formula & space group & system & method & result \\
\hline
Hg2Zn2S3Se & P3m1 & neutral Se-on-Hg antisite (next to 3 S and 1 Se), 32-atom cell & GGA-PBEsol & total spin moment per cell 2 μ_B; maximum local spin moment 0.454 μ_B \\
ordered Ba$_{0.5}$Sr$_{0.5}$CrO$_3$ & #225 & W at the Cr position, on 1 of 8 sublattice sites & GGA-PBEsol & substitution energy -2.32 eV \\